SevenNet-0 (machine-learned potential) predicts that Pb2SeSO6 (space group Pm) (biaxially strained by -2% in the (010) plane) has a volume of 15.7 Å³ per atom.

r²SCAN predicts that RbBSe3 (space group P21/c) (biaxially strained by +0.8% in the (100) plane) has an electron effective mass of 1.04 electron masses.

PET-MAD-S 1.6 (machine-learned potential) predicts that ZrTiC2 (space group P4/mmm) has a formation energy of -0.95 eV per atom.

r2SCAN+D3(BJ) gives ordered In0.5Ga0.5S (space group P63mc) (under biaxial strain of +3% in the (0001) plane, other dimensions fixed) a hole mass (harmonic mean over directions) of 0.400 m_e, an energy relative to the unstrained cell of 15.19 meV/atom and a mean in-plane stress, positive in tension of 3.308 GPa.

HSE06@PBE gives an ultrathin sheet of WSeTe a calculated smallest direct gap of 1.874 eV.

PBE gives ZrCs2F4Br2 (space group P4/mmm) (+2% uniaxial deformation along [001], cell otherwise fixed) (remark: doubtful) a density of states at the Fermi level of 0.426 states/eV per atom.

PBEsol predicts that Cd2SeTe (space group Pmc21) has a lattice constant a of 4.458 Å, a lattice constant b of 7.681 Å, a lattice constant c of 7.276 Å, a density of 5.750 g/cm³, a mean distance to the nearest neighbour of 2.685 Å and a shortest distance from Cd to another atom of 2.642 Å.

WC gives a sheet of Sc2SeTe2 an electron effective mass of 0.51 electron masses.

LDA (VWN) predicts that Co9PtFeMn (space group P3m1) has a density of states within about 0.4 eV of the Fermi level of 1.431 states/eV per atom, a spin polarisation near the Fermi level of -32.69 % and a largest spin moment on one atom of 2.639 μB.

LDA gives Ga2Al2AsPSb2 (space group Pm) (remark: doubtful: it includes the strain energy of another functional's geometry) a formation energy of -0.22 eV per atom.

PBEsol gives InLiRbCsCl6 (space group F-43m) (remark: doubtful) a hole mass (harmonic mean over directions) of 1.307 m_e.

PET-OMat-S+D3(BJ) (machine-learned potential) gives alpha-cristobalite GeO2 (space group P41212) a shear modulus (Hill average) of 22.48 GPa, a Young's modulus (Hill average) of 50.74 GPa, an elastic constant C11 of 48.16 GPa, an elastic constant C12 of 7.62 GPa, an elastic constant C13 of 13.62 GPa and an elastic constant C33 of 38.93 GPa. Experimentally, GeO2 (amorphous) has a shear modulus of 18.7 GPa (glass, listed for glass transition range) and a Young's modulus of 43 GPa.